Simulation summary

* cubic MnRhNiAl(110) surface (F-43m), 8.3 Å thick film: r²SCAN (remark: doubtful: it includes the strain energy of another functional's geometry) surface energy σ 2.0 J/m2
* triclinic Ti4Nb2Mo(001) surface (P-1), 12.1 Å thick film: GGA-PBEsol surface energy σ 2.3 J/m2